When Mo growth on Mo(110) by thermal ALD, half-cycle A: MoBr4, half-cycle B: H2 (doses: 10 Pa for 2 s then 100 Pa for 10 s, with 5 s purges) is calculated with a mean-field microkinetic model on r²SCAN+rVV10//rev-vdW-DF2 (worse than guessing on published processes) (remark: this model missed its lab check; no growth of Mo; that may be false, as this functional puts deposition too far uphill), the net Mo growth per cycle at 200 °C is 0.00 atoms/nm², the net Mo growth per cycle at 300 °C is 0.00 atoms/nm² and the net Mo growth per cycle at 400 °C is 0.00 atoms/nm².
When the reaction Ir(EtCp)(cod)* → Ir(cod)* + (EtCp)* on Ir(111) precovered with 5.6 NH per nm² (1.61 nm² cell, cod: 1,5-cyclooctadiene) is calculated with harmonic transition-state theory on optB88-vdW//rev-vdW-DF2 (remark: the same calculation in rev-vdW-DF2 missed its lab check on clean surfaces' barriers; the layer has a lower arrangement that the search missed; the layer rearranges into a higher form than its reference, and a lower one may exist; the search may have missed a lower arrangement of the layer; the path may rise further; only an estimate, as no saddle converged; may be too fast, as any rise to the separated fragments isn't counted), the log10 of the rate constant of the forward reaction in s⁻¹ at 200 °C is -8.4, the log10 of the rate constant of the forward reaction in s⁻¹ at 300 °C is -4.8, the log10 of the rate constant of the forward reaction in s⁻¹ at 400 °C is -2.2 and the base-10 logarithm of the reaction probability per incident gas molecule at 300 °C, if not blocked by the layer is -11.7.